Computed values

α-cristobalite SiO2(101) with a single-silanol surface concentration of 4.9 × 10¹⁴ cm⁻², reaction O-AlH2(NEtMe2)* + NH3 → O-AlH(NH2)(NEtMe2)* + H2 (co-reactant's ligand exchange; following O-H* + AlH3(NEtMe2) → O-AlH2(NEtMe2)* + H2; the grafted Al is bonded to one O of the surface), simulation box cross-sectional area: 1.63 nm2 by r2SCAN+rVV10 => length of the newly formed Al–N bond in the product 1.85 Å, length of the newly formed H–O bond in the product 1.04 Å
clean (001)-oriented monoclinic HfO2 surface, O atom (bonded to C and Si; one of 2 alike) of intact adsorbed Si(OEt)4, θ = 0.95 nm⁻² by HSE06 ΔSCF on r2SCAN+rVV10 geometries (remark: its lab check passed, but had no case like this; the surface is metastable, as it has a lower form; partly dissociated, with a bond stretched by over 18%; at best metastable, as a reacted form is lower) => EB(O 1s) (adsorbate-free surface E_vac = 0, calibrated to one experimental line) 537.64 eV, O 1s CLS relative to the substrate component 1.59 eV
amorphous Al2O3 with 7.2 OH groups/nm², N atom (bonded to C and Ta; accepting an H bond from O) of intact adsorbed Ta(NtBu)(NEt2)3, θ = 0.45 nm⁻² by PBEsol ΔSCF on r2SCAN+rVV10 geometries (remark: its lab check passed, but had no case like this; one small patch, and a learned potential made the glass; the surface is metastable, as it has a lower form; at best metastable, as a reacted form is lower) => EB(N 1s) (adsorbate-free surface E_vac = 0, calibrated to one experimental line) 401.27 eV
the gas-phase abstraction Cu(Me-amd) + NH2 → Cu(CH3NC(CH2)NCH3) + NH3, Me-amd: N,N'-dimethylacetamidinate by PBE0-D3(BJ)//ωB97X-D3(BJ) (remark: the same calculation in ωB97M-V missed its lab check on activation energies) => enthalpy barrier at 298 K with respect to the free reactants on the doublet potential energy surface -29.0 kJ/mol
cristobalite-like germanium diselenide [I-42d, no. 122], potassium in an interstitial position by HSE (remark: a lower state may be missing; the carriers may be the host's own; a further charge may be stable; this method missed its lab check) => stable dopant charge state q (the only one) 1 e
SrTiO3 in the cubic Pm-3m structure with 3.7% of the Ti atoms replaced by Ta (6.2×10²⁰ cm⁻³), neutral dopants on a regular lattice, r2SCAN cell of the dopant-free crystal, SOC off by LAK on r2SCAN geometries (remark: not checked against measurements; forms that distort the whole host were lower) => height of the Fermi level above the conduction band bottom in the undoped crystal with the same free-electron density and a uniform neutralising background 0.109 eV
zinc-blende InAs [F-43m], interstitial Al, charge +3, no free-carrier scattering, 1e20 defects/cm³ by HSE06 (partly with r2SCAN force constants) + T-matrix and Boltzmann transport (remark: the same calculation in r2SCAN missed its lab check on dopants that give free carriers; the defect's scattering is probably a little low) => phonon thermal conductivity at 300 K including only the defect's force-constant perturbation and not its mass 15.1 W/(m·K)
amorphous In-Zn-O with In:Zn = 1:2, Zn atom (bonded to 4 O at 1.92 to 2.08 Å) (the higher in coupling of 2 such), pristine, quenched model 3 by r2SCAN with semicore states (remark: such values missed their lab check; a learned potential made the glass) => QCC C_Q for Zn-67 45.0 MHz
dititanium nitride [P4_2/mnm, no. 136], rhenium atom occupying a titanium lattice site, element-rich limits at μi = μi(pure element) or where a vacancy formation energy reaches zero, other compounds neglected by optB86b-vdW on r2SCAN geometries (remark: not checked against measurements) => heat of solution of bulk rhenium at the Ti-rich limit 1.74 eV, heat of solution of bulk rhenium at the N-rich limit -0.44 eV
an adatom of Al on free-standing monolayer 1T-SnS2 by HSE (remark: the same atoms are lower as another defect; such sites, shapes and spins missed their lab check) => spin magnetic moment per supercell, charge state +2 1 μ_B, nearest-neighbor distance of the Al atom (to S) in the +2 charge state 2.21 Å, net atomic charge of Al from Bader analysis, charge state +2 2.23 e, spin magnetic moment per supercell, charge state +1 0.0 μ_B, nearest-neighbor distance of the Al atom (to S) in the +1 charge state 2.26 Å, net atomic charge of Al from Bader analysis, charge state +1 2.24 e
indium substituting for silicon near the interface of amorphous SiO2 on amorphous InGaZnO4, 5.8 Å from interface 2 in a-SiO2, coordinated by 4 O by HISS (remark: one site in one model; involves a charge at which the stack's own anions bond to each other; not converged with the cell's size; the same calculation in HSE06 missed its lab check) => effective Hubbard correlation energy U of the defect at charge +1 0.70 eV, effective Hubbard correlation energy U of the defect at charge 0 -1.34 eV
Ge–O bond cleavage in Ge(OH)3-OSiH3 (a cluster model of SiGe oxide) by HF in aqueous solution, 1 M etchant, 6 more waters treated explicitly, associative channel by ωB97M-V/SMD//B3LYP-D4 (remark: this method missed its lab check; the change with temperature is unreliable) => effective activation Gibbs energy at 80 °C (maximum rise above the lowest preceding minimum, reactants included) 49.5 kJ/mol, log10 of the per-bond transition state theory rate in s⁻¹ at 80 °C in 1 M etchant 5.5
tungsten-containing Σ = 3 (112)[1-10] symmetrical tilt boundary in face-centred cubic Rh, substitutional at Rh site, 2.83 solute atoms/nm² by r2SCAN + Landauer transport (remark: this method missed its lab check on pure metals' clean boundaries; the solute hardly binds there; the solute's site lies off the boundary plane; may not be converged) => ΔRA relative to the clean boundary 0.078 fΩ m², specific resistance 0.446 fΩ m², average probability of electron reflection 50.8 %, ballistic Landauer conductance per unit area 1.139 ×10¹⁵ S/m²
gas-phase protolysis MoH2(EtCp)2 + HCl → MoH(EtCp)2Cl + H2 by PBE0-D3(BJ)//ωB97X-D3(BJ) (remark: the same calculation in ωB97M-V missed its lab check on transition metals' reaction enthalpies) => ΔrH(298 K) -51.8 kJ/mol
free-standing 6-cation-layer (100) slab of body-centred tetragonal P42/mnm AlN, 3 H2O adsorbed per side per 33 Å², (2×1) surface unit cell, indices of the 5.3 × 5.3 × 3.1 Å bulk cell by PBEsol on r2SCAN+rVV10 geometries (remark: not checked against measurements) => energy with respect to bulk wurtzite (P63mc) and gas-phase H2O at 0 K -215.4 meV per cation, energy of the parent crystal relative to bulk wurtzite (P63mc) 76.8 meV per cation
gaseous CH2(SiCl3)2, name: bis(trichlorosilyl)methane by binary-encounter-Bethe (BEB) theory on G0W0 levels//ωB97X-D3(BJ) (remark: not checked against measurements) => Maxwellian-averaged ionization rate coefficient at an electron temperature of 2 eV 3.8e-16 m³/s, Maxwellian-averaged ionization rate coefficient at an electron temperature of 3 eV 4.2e-15 m³/s, Maxwellian-averaged ionization rate coefficient at an electron temperature of 5 eV 3.3e-14 m³/s, Maxwellian-averaged ionization rate coefficient at an electron temperature of 10 eV 1.9e-13 m³/s
amorphous GeS2, reaction S-S + HCl → S-Cl + H-S of one molecule with one S-S bond, at one 2.06 Å bond picked for a low product, with the attacked S bonded to 1 S and 1 Ge, and the leaving S to 1 S and 1 Ge at an angle of 114° to the bond by rev-vdW-DF2 on r2SCAN+rVV10 geometries (remark: not checked against measurements; a learned potential made the glass) => pre-reactive complex energy relative to the separated reactants (free molecule and empty glass) -0.47 eV
loss of one O atom from adsorbed PFO to the Pt(111) surface, leaving PF* and O* by optB88-vdW//rev-vdW-DF2 (remark: not checked against measurements) => energy of reaction with all species adsorbed separately 0.77 eV
elementary step RhCl(CO)2* → Rh(CO)2* + Cl* on RhAl(110) (Al/Rh termination, H precoverage 11.9 nm⁻²), slab area 1.01 × 10⁻¹⁴ cm² per cell by optB88-vdW//rev-vdW-DF2 (remark: the same calculation in rev-vdW-DF2 missed its lab check on clean surfaces' barriers; the barrier may be too high, as the path starts above the reactants' lowest state; the saddle has no imaginary mode on a rigid slab; the clean surface's value is doubtful) => transition-state energy relative to that on the clean surface, both referenced to the gas phase 0.79 eV
wurtzite ZnO with La on 8.33% of the cation sites and compensating vacancies on 4.17% of the cation sites, stress-free, one quasi-random Zn42La4O48 cell, lowest unconstrained path found for polarization reversal in 48 formula units by HSE06 on r2SCAN+rVV10 geometries => calculated energy band gap (at the transition state) 2.69 eV
4H-SiC [P63mc], B on Si's site next to Be on Si's site, 4H polytype, charge 0, spin 1/2, on the hexagonal site of Si and the hexagonal site of Si, about C1 symmetry, nucleus: B with 4 C at 1.60 to 1.91 Å, part of the defect, 3.54 Å from the atom with the most spin by r2SCAN on HSE06 geometries (remark: the cell is far too small for this state) => boron-11 quadrupole coupling constant (QCC) 1.79 MHz, Voronoi spin population of the atom 0.002 electrons
the aqueous cleavage of the In-N bond of In(NH2)2(NH3)-NHIn(NH2)2(NH3) (a cluster model of InN) by H2O2 (keeping its O-O bond), 3 further explicit waters, etchant at 1 mol/L, a path on which the metal first binds the new group by PBE0-D3(BJ)/SMD//B3LYP-D4 (remark: this method missed its lab check; includes the metal's uptake of water; the metal may hold too few waters; forms with a further bridge, which can be much lower, were left out) => reactant-complex free energy at 25 °C, referenced to the free reactants -187.5 kJ/mol, free energy of the In–O bond-forming transition state TS1 relative to the isolated reactants at 25 °C -168.7 kJ/mol, relative Gibbs energy ΔG of the intermediate (bond uncleaved, incoming non-water group bound to the metal, 25 °C, separated reactants as zero) -196.4 kJ/mol, G(TS2) − G(separated reactants) for the In–N bond-breaking step at 25 °C -152.2 kJ/mol, ΔG(separated reactants → product complex) at 25 °C -180.7 kJ/mol
adsorbed CH3C(CH2)NH2 on Ni–Si-terminated NiSi(010) (lattice constants ordered b < a < c) by RPBE//rev-vdW-DF2 (remark: the same calculation in rev-vdW-DF2 missed its lab check on binding energies) => ΔG_ads (harmonic approximation, 200 °C, 10 Pa) 0.29 eV, ΔG_ads (harmonic approximation, 300 °C, 10 Pa) 0.60 eV, ΔG_ads (harmonic approximation, 400 °C, 10 Pa) 0.90 eV
amorphous In-Ga-O with In:Ga = 1:2, O atom (neighbours Ga at 1.84 Å (which has 4 O), Ga at 1.88 Å (4 O), Ga at 2.00 Å (6 O)), pristine, quenched model 8 by HSE06 ΔSCF on r2SCAN geometries (remark: not checked against measurements; a learned potential made the glass) => O 1s core-level binding energy shift relative to the O average in the defect-free film 0.36 eV